compound  symmetry  system  method  remark  calculated VBM–CBM gap [eV]  expt.
Mo2AgCu3Te8  F222  -  DFT-LDA  doubtful: the gap is so narrow that the bands may be crossed or inverted  0.12  -
Ni2LaSbN  Cmcm  -  HSE06 hybrid DFT  -  0.00  -
K2CsCl3  Immm  (010)-oriented surface, 13.1 Å thick  HSE12  -  6.37  -
TaHfSi  P4/mbm  -  r2SCAN+SOC  -  0.00  -
Co2Y4Mg3  P2/m  -  AM05  -  0.00  -
CuBa2P2O8  C2/m  (001)-oriented surface, 13.2 Å thick  HISS  not the ground state  4.72  -
HgCu2GeSSe3  Cm  (010)-oriented surface, 16.1 Å thick  GGA-PBEsol  -  0.29  -
NbRu3  P63/mmc  (0001) surface, 4.3 Å film  HSE06 hybrid DFT  -  0.00  bulk NbRu3 (phase not stated): band gap = 0 eV (a metal, no gap)
CuAg2Co2  R3m  (11-20)-oriented surface, 4.0 Å thick  PBEsol+DMFT  -  0.00  -
GeSc2Te4  I-4m2  (100) surface, 5.8 Å film  GGA-PBEsol  -  0.67  -
γ-Mg2GeO4  -  -  SCAN0  -  6.60  Mg2GeO4 (spinel, Fd-3m): optical gap = 5.1 eV (film, spectroscopic ellipsometry)
ZnAgAu6Ba2  C2/m  (010)-oriented surface, 6.9 Å thick  r2SCAN meta-GGA  -  0.00  -
NbK2FrO4  I-42m  (100)-oriented surface, 6.5 Å thick  HISS  -  5.00  -
Ga2AgAsSe2  I-4m2  -  HSE06 hybrid DFT  -  0.90  -
GaVHf  P4/nmm  (100)-oriented surface, 3.7 Å thick  HISS  -  0.00  -
Zn4Sr2Ba  Immm  (100)-oriented surface, 4.4 Å thick  r2SCAN+SOC  -  0.00  -
IrW  -  (110)-oriented slab, around 8 angstroms thick, outermost iridium swapped out for aluminum  DFT-LDA  -  0.00  -
VTiGe  I4/mmm  (001)-oriented surface, 20.8 Å thick  DFT-LDA  -  0.00  -
Ag2HgGeS2Se2  P1  -  HSE06 hybrid DFT  -  0.89  -
Al3Mo5  I4/mcm  (001)-oriented surface, 4.4 Å thick  HSE06 hybrid DFT  -  0.00  -
PtIn2  Fm-3m  (311) surface, 3.8 Å film  HSE06 hybrid DFT  -  0.00  -
ZnBeSe2  Pmc21  (010)-oriented surface, 13.2 Å thick  GGA-PBEsol  -  2.37  -
GaIrY  Pnma  (001)-oriented surface, 11.5 Å thick  HSE06 hybrid DFT  -  0.00  -
Sn3ZnO4  Amm2  sheet, 3 layers  rVV10  -  1.16  -